Simulation summary

According to BLYP, Ti2Ag2C (R-3m) (remark: doubtful: it includes the strain energy of another functional's geometry) has a ΔHf of -0.44 eV/atom.
According to rVV10, GeSn2Se6 (C2/m) has a ΔHf of -0.22 eV/atom.
When TiSi (Pnma) is measured, the formation enthalpy is -39.2 kcal/mol (orthorhombic). According to r2SCAN, FeB-type TiSi (Pnma) has a ΔHf of -0.80 eV/atom.
According to optB86b-vdW, Zn4SnSiO8 (F-43m) has a ΔHf of -1.83 eV/atom.
At the r2SCAN level, LaSnO (P4/nmm) shows a ΔHf of -2.36 eV/atom.
According to MACE-MPA-0 (machine-learned potential), Co2GaGe (Fm-3m) has a ΔHf of -0.18 eV/atom.
According to BLYP, BaSrBiSbO6 (Cm) (remark: doubtful: it includes the strain energy of another functional's geometry) has a ΔHf of -1.96 eV/atom.
At the r2SCAN+SOC level, BiMoN3 (Cmcm) shows a ΔHf of 0.23 eV/atom.
At the SevenNet-l3i5 (machine-learned potential) level, RbCsZnO2 (I4mm) shows a ΔHf of -1.25 eV/atom.
According to MACE-MPA-0 (machine-learned potential), CsBiS2 (R-3m) has a ΔHf of -0.77 eV/atom.
At the MACE-MPA-0 (machine-learned potential) level, Zr2As2O (C2/m) shows a ΔHf of -1.56 eV/atom.
According to WC, MgGaAlSe2Te2 (P1) (remark: doubtful: it includes the strain energy of another functional's geometry) has a ΔHf of -0.65 eV/atom.
At the LDA level, Ga6BAs7 (R3m) (remark: doubtful: it includes the strain energy of another functional's geometry) shows a ΔHf of -0.19 eV/atom.
At the LDA level, MgZrRuRh (F-43m) shows a ΔHf of -0.55 eV/atom.
At the GAM level, BaMg2O3 (Immm) shows a ΔHf of -2.20 eV/atom.
According to PET-OMat-S (machine-learned potential), chalcopyrite LiInS2 has a ΔHf of -0.96 eV/atom.
At the WC level, RbAuC2 (P42/mmc) shows a ΔHf of 0.34 eV/atom.
At the TM level, PtGe2 (Fm-3m) shows a ΔHf of -0.31 eV/atom.
According to PBEsol, VCo3Zn2 (P4/mmm) has a ΔHf of -0.13 eV/atom.
According to r2SCAN+D3(BJ), BaSrCa2O2S2 (P3m1) has a ΔHf of -2.66 eV/atom.
According to r2SCAN, Al3P2As (I-4m2) has a ΔHf of -0.70 eV/atom.
According to WC, W3N (P6322) has a ΔHf of -0.22 eV/atom.
According to WC, VMnIrPt (Pmmm) (remark: doubtful: it includes the strain energy of another functional's geometry) has a ΔHf of -0.43 eV/atom.
At the TPSS level, GaAl4As2Sb3 (I-4m2) shows a ΔHf of -0.21 eV/atom.